formula & symmetry & case & theory & remark & mean defect-induced phonon scattering rate at 2 THz [ns⁻¹] & mean defect-induced phonon scattering rate at 3 THz [ns⁻¹] & mean defect-induced phonon scattering rate at 4 THz [ns⁻¹] & mean defect-induced phonon scattering rate at 6 THz [ns⁻¹] & mean defect-induced phonon scattering rate at 8 THz [ns⁻¹] & mean defect-induced phonon scattering rate at 12 THz [ns⁻¹] \\
\hline
4H-SiC & P6$_3$mc, no. 186 & Al on the Si site (Al$_{\mathrm{Si}}$), 4H, hexagonal silicon site, -1 charge state, defect density 1e20 cm⁻³, electron-phonon scattering neglected & HSE06 (partly with r2SCAN force constants) + T-matrix and Boltzmann transport & the same calculation in r2SCAN missed its lab check on dopants that give free carriers; the defect's scattering is probably a little low & 0.012 & 0.059 & 0.19 & 1.5 & 13 & 20 \\